Simulation summary

According to optB88-vdW on rev-vdW-DF2 geometries, an ordered monolayer of the carboxylic acid C12H24O2 (R-COOH → RCOO* + ½ H2, R = undecyl) on bare Cu(111) substrate (remark: not checked against measurements; a small difference, which magnifies errors) has a ΔE_rxn per additional molecule for a coverage change from 3.64 to 4.55 nm⁻² (exothermic if negative) of -2.3 eV and a ΔE_rxn per additional molecule for a coverage change from 4.55 to 5.21 nm⁻² (exothermic if negative) of -1.9 eV.